Computed values

Task: estimate the r2SCAN meta-GGA result for YPtSn (space group P4/nmm, #129).
Answer: calculated density 9.87 g cm⁻³, decomposition energy ΔEd (compound minus competing phases) 233 meV per atom, cohesive energy 5.30 eV/atom and density of states at the Fermi level 0.33 per eV per atom

Q: What does r2SCAN+U give for CaFe2O6 (space group P-31m)?
A: The E_f is -1.62 eV/atom.

Task: estimate the HSE06 hybrid DFT result for K2Sc2GeTe5 (space group R3m, #160).
Answer: calculated band-gap energy 1.40 eV

Q: What does HSE06 hybrid DFT give for BaAl2Se2S2 (space group Fddd)?
A: The calculated smallest direct band-gap energy Eg,dir is 4.18 eV, the calculated density is 3.61 g cm⁻³ and the decomposition energy ΔEd (compound minus competing phases) is 11 meV per atom.